Calculated properties

We ran r2SCAN+rVV10 on a surface Ru atom (bonded to H and 9 Ru, and to O of the adsorbate; level with the adsorbate-free surface's top heavy atom) beside reacted O3 (split into H2O2 (with H2 from the slab, on Ru) and O (on Ru)) on Ru(0001)-(1×1)-H with H in all fcc hollows (θ = 0.99 nm⁻²) (remark: other products may be lower) and found that its bond length Ru-H is 1.88 Å, its shortest bond length Ru-Ru is 2.59 Å, its longest bond length Ru-Ru is 2.74 Å and its bond length Ru-O (to the adsorbate) is 2.03 Å. We ran r2SCAN+rVV10 on a surface Ru atom (bonded to H, 6 Al and 4 Ru, and to C and Pt of the adsorbate; 0.2 Å above the adsorbate-free surface's top heavy atom) beside intact adsorbed Pt(MeCp)Me3 on bare RuAl(110) (coverage 1.00 per nm²) (remark: partly dissociated, with a bond stretched by over 18%; at best metastable, as a reacted form is lower) and found that its bond length Ru-H is 1.81 Å, its shortest bond length Ru-Al is 2.56 Å, its longest bond length Ru-Al is 2.70 Å, its shortest bond length Ru-Ru is 2.93 Å, its longest bond length Ru-Ru is 3.09 Å and its bond length Ru-C (to the adsorbate) is 2.30 Å.